{"compound": "Co(acac) adsorbed on Si-terminated CoSi2(111)", "system": "acac: acetylacetonate", "method": "optB88-vdW//rev-vdW-DF2", "remark": "the same calculation in rev-vdW-DF2 missed its lab check", "formation energy (against Co(s), CH4(g), H2O(g) and H2(g)) [eV]": 4.05}
{"compound": "amorphous In-Ga-O with In:Ga = 3:1", "system": "O atom (neighbours Ga at 1.86 Å (which has 4 O), In at 2.07 Å (5 O), In at 2.08 Å (5 O); 3.33 Å from the defect) at an O vacancy holding one H (charge +1; as H on metal; the missing O was bonded to 3 In and 1 Ga; nearest metals In at 2.1 Å, In at 2.4 Å, In at 2.5 Å, Ga at 3.2 Å and Ga at 3.4 Å)", "method": "LAK ΔSCF on r2SCAN geometries", "remark": "not checked against measurements; a learned potential made the glass; includes a lasting rearrangement of the glass; without the cell's charged background, about 0.2 eV higher per unit of positive charge", "core-level O 1s binding-energy shift (relative to its element's mean in the defect-free film) [eV]": 0.33}
{"compound": "GaN (wurtzite), In content 33.3% of cation sites", "system": "(0001) film with ε_xx = ε_yy = -2% in the film plane, one Ga32In16N48 SQS supercell, all dipoles reversed together via the layered hexagonal structure", "method": "r2SCAN+rVV10", "volume per cation site (at the transition state) [Å³]": 26.03, "c/a ratio (at the transition state)": 1.785, "calculated band gap (at the transition state) [eV]": 1.39}
{"compound": "electron-induced heterolytic cleavage MoOF3 → MoOF2⁺ + F⁻ in the gas phase", "method": "PBE0-D3(BJ)//ωB97X-D3(BJ)", "remark": "not checked against measurements", "thermochemical threshold energy at 0 K [eV]": 10.91}
{"compound": "amorphous SiO2 with 4.1 OH per nm²", "system": "N atom (in NH2; bonded to 2 H, and to O of the surface; accepting an H bond from O) of reacted NH (turned into NH2 (with H from the slab, on O)), coverage 0.69 per nm²", "method": "r2SCAN ΔSCF on r2SCAN+rVV10 geometries", "remark": "its lab check passed, but had no case like this; one small patch, and a learned potential made the glass; the surface is metastable, as it has a lower form; other products may be lower", "core-level N 1s binding energy (from the vacuum level of the adsorbate-free surface, calibrated to one measured line) [eV]": 407.05}
{"compound": "a 5-layer stack of MoS2 in AbA CaC AcA CbC BcB stacking", "system": "sites lettered from the bottom, anions in capitals", "method": "rev-vdW-DF2", "remark": "not checked against measurements", "calculated band gap [eV]": 0.94}
{"compound": "the reactant complex of the gas-phase protolysis Ir(acac)(cod) + HCl → Ir(cod)Cl + Hacac", "system": "singlet; Hacac: acetylacetone (enol), acac: acetylacetonate, cod: 1,5-cyclooctadiene", "method": "ωB97X-D3(BJ)", "entropy at 298 K and 1 bar relative to the separated reactants [J/(mol K)]": -130.4, "Ir-H distance (additional bond between the two reactants) [Å]": 2.13, "Ir-H Mayer bond order (additional bond between the two reactants)": 0.16, "total Hirshfeld charge on the first reactant's atoms [e]": 0.10}
{"compound": "substitutional S impurity at a lattice site 4.4 Å beneath the (110) surface of Mo", "method": "rev-vdW-DF2", "height of S above the clean surface's top atoms [Å]": -4.68, "displacement of S from the lattice site [Å]": 0.31, "distance from S to the nearest Mo [Å]": 2.47, "Bader charge of S [e]": -0.92, "largest displacement of a host atom [Å]": 0.08}